crystal; symmetry; functional; formation enthalpy [eV/atom]; experiment
ordered Zr0.5Ti0.5O2; I41md; r²SCAN+rVV10; -3.54; ZrTiO4 (Pbcn): formation enthalpy -2024.1 kJ/mol (298 K)
K4In4As3P; P1; HSE06 hybrid DFT; -0.49; -